{"formula": "stannite Ag2ZnSnS4(001) on a monoclinic Bi2Se3O10(100) substrate", "xc": "r²SCAN+rVV10 with HSE06 band edges", "remark": "this method missed its lab check", "conduction band offset Ec(Ag2ZnSnS4) − Ec(Bi2Se3O10) [eV]": -0.09}
{"formula": "Bi6GeTe10", "sg": "R-3m", "case": "electrons", "xc": "r²SCAN + SOC", "remark": "The undoped crystal's own electrons and holes change the coefficient by 10 μV/K or more up to 10¹⁹ per cm³ at 300 K, up to 10¹⁹ at 600 K and up to 10²⁰ at 900 K, and the second set's often at heavier doping and lower temperature too. Those values hang on the gap, and on giving electrons and holes the same relaxation time. r2SCAN usually makes a gap too narrow. HSE06 gives these bands a gap of 0.02 eV", "maximum power factor per unit relaxation time (PF/τ) for Seebeck magnitudes ≥ 100 μV/K at 300 K [×10¹⁰ W/(m K² s)]": 3.4, "maximum power factor per unit relaxation time (PF/τ) for Seebeck magnitudes ≥ 100 μV/K at 600 K [×10¹⁰ W/(m K² s)]": 7.7, "maximum power factor per unit relaxation time (PF/τ) for Seebeck magnitudes ≥ 100 μV/K at 900 K [×10¹⁰ W/(m K² s)]": 13}
{"formula": "SrYAu2", "sg": "P4/mmm", "xc": "r²SCAN", "principal EFG component Vzz at the Au site [×10²¹ V/m²]": -5.02, "gold electric field gradient (EFG) asymmetry parameter": 0.00, "Au quadrupolar coupling constant CQ (absolute value) [MHz]": 66.4, "highest zero-field quadrupole resonance frequency of the Au nuclei [MHz]": 33.2}
{"formula": "Ta2FeCoRh2Zn2", "sg": "P-4m2", "xc": "r²SCAN", "elastic anisotropy index Aᵁ": 3.5}
{"formula": "LaNiPtAl", "sg": "R3m", "xc": "r²SCAN", "principal EFG component Vzz at the Pt site [×10²¹ V/m²]": 28.3, "platinum electric field gradient (EFG) asymmetry parameter": 0.00}
{"formula": "Cr2IrC", "sg": "P6_3/mmc", "xc": "r²SCAN", "Curie-Weiss temperature θCW [K]": -681}
{"formula": "pyrochlore Hg2Ru2O7", "xc": "r²SCAN + SOC", "ruthenium orbital moment m_orb for S ∥ c [μ_B]": -0.011, "orbital magnetic moment of ruthenium with spins along [110] [μ_B]": -0.009}
{"formula": "ZrCoBi", "sg": "F-43m", "case": "holes", "xc": "HSE06 + SOC", "maximum PF/τ at 300 K [×10¹⁰ W/(m K² s)]": 16, "maximum PF/τ at 600 K [×10¹⁰ W/(m K² s)]": 55, "maximum PF/τ at 900 K [×10¹⁰ W/(m K² s)]": 96}
{"formula": "NdMnSi", "sg": "P4/nmm", "xc": "r²SCAN", "plasma frequency ωp [eV]": 0.52, "RMS Fermi velocity [×10⁵ m/s]": 1.34, "ρ0λ product [×10⁻¹⁶ Ω m²]": 269, "lowest plasma frequency ωp [eV]": 0.51, "largest principal plasma frequency [eV]": 0.53, "ρ0λ along the best axis [×10⁻¹⁶ Ω m²]": 269}
{"formula": "BaCoGa", "sg": "P2_1/m", "xc": "r²SCAN + SOC", "magnetocrystalline anisotropy constant [MJ/m³]": 0.033, "MAE [meV per magnetic atom]": 0.018}
{"formula": "K2Os(OH)6", "sg": "P-1", "xc": "r²SCAN shifted to the HSE06 gap", "calculated onset–gap separation (E_onset − E_gap) [eV]": 0.12, "direct optical absorption onset E_onset at 10 μm⁻¹ [eV]": 3.53, "α at 589 nm (direct transitions only) [per μm]": 0.00, "maximum theoretical PV efficiency for a 0.5-micrometer-thick absorber (direct absorption only) [%]": 8.3}
{"formula": "CaIr6Ga12", "sg": "R-3m", "xc": "r²SCAN", "Ir quadrupolar coupling constant CQ (absolute value) [MHz]": 198, "highest zero-field quadrupole resonance frequency of the Ir nuclei [MHz]": 113}
{"formula": "R3c BaB2O4(11-20) on Fm-3m PbSe(111)", "xc": "r²SCAN+rVV10 with HSE06 band edges", "remark": "this method missed its lab check", "conduction band offset Ec(BaB2O4) − Ec(PbSe) [eV]": 3.10}
{"formula": "Hf3ZrO8", "sg": "P-1", "case": "manganese substitutional on hafnium, Wyckoff site 2i, x = 0.22, y = 0.21, z = 0.98", "xc": "r²SCAN with HSE06 band edges", "remark": "further charges may be stable", "charge-state transition level (3+/+) referenced to the VBM [eV]": 0.07, "charge-state transition level (3+/+) under the CBM [eV]": 5.45, "charge-state transition level (+/0) referenced to the VBM [eV]": 0.67, "charge-state transition level (+/0) under the CBM [eV]": 4.84, "charge-state transition level (0/-) referenced to the VBM [eV]": 2.44, "charge-state transition level (0/-) under the CBM [eV]": 3.07}
{"formula": "Ca3La", "sg": "P4/nmm", "xc": "r²SCAN", "mean Bader effective charge QB of Ca [e]": 0.18, "mean Bader effective charge QB of La [e]": -0.51}
{"formula": "Rb2OsF6", "sg": "P-3m1", "case": "189Os Mössbauer spectrum", "xc": "r²SCAN", "quadrupole coupling eQV_zz at the Os site [mm/s]": 27.08, "principal EFG component Vzz at the Os site [×10²¹ V/m²]": 38.0, "osmium electric field gradient (EFG) asymmetry parameter": 0.20}
{"formula": "Rh2O3", "sg": "Pbcn", "case": "oxygen-site vacancy, 4c site (0, 0.55, 0.25)", "xc": "HSE06", "charge-state transition level (-/2-) under the CBM [eV]": 0.58}
{"formula": "HfAgAu2", "sg": "Pmmn", "xc": "r²SCAN", "principal EFG component Vzz at the Hf site [×10²¹ V/m²]": 2.89, "hafnium electric field gradient (EFG) asymmetry parameter": 0.23, "Hf quadrupolar coupling constant CQ (absolute value) [MHz]": 235, "highest zero-field quadrupole resonance frequency of the Hf nuclei [MHz]": 50.2}
{"formula": "amorphous Si2N2O", "case": "F on N's site, mean over sites", "xc": "HSE06", "remark": "this method failed its lab check in oxides; a learned potential made the glass; the carrier often lies away from the defect", "charge-state transition level (+/0) referenced to the VBM [eV]": 1.43, "charge-state transition level (+/0) under the CBM [eV]": 3.26, "charge-state transition level (2+/0) referenced to the VBM [eV]": 1.73, "charge-state transition level (2+/0) under the CBM [eV]": 2.95}
{"formula": "Mn(AsF6)2", "sg": "I-42d", "xc": "r²SCAN + SOC", "magnetocrystalline anisotropy constant [MJ/m³]": -0.016, "MAE [meV per magnetic atom]": -0.022}
{"formula": "monoclinic TiO", "sg": "C2/m", "xc": "r²SCAN+U", "3d orbital population per Ti atom (occupied states)": 2.5, "occupied Ti 3d band center relative to the valence band maximum [eV]": -2.71, "2p orbital population per O atom (occupied states)": 5.0, "occupied O 2p band center relative to the valence band maximum [eV]": -6.31}
{"formula": "theta-Al2O3", "case": "defect pair of a hafnium substitutional on aluminum and an oxygen-site vacancy", "xc": "HSE06", "remark": "Hf_Al–v_O(+3) is lower with its parts further apart", "total spin moment for q = +3 [μ_B]": 0}
{"formula": "PbB5O7F3", "sg": "Cmc2_1", "case": "evaluated at temperature T = 300 K", "xc": "r²SCAN", "v_median of heat carriers along the axis of smallest κ [km/s]": 1.6}
{"formula": "γ-InSe", "sg": "R3m", "xc": "r²SCAN+rVV10 and r²SCAN", "effective mass of the hole polaron [mₑ]": 0.30}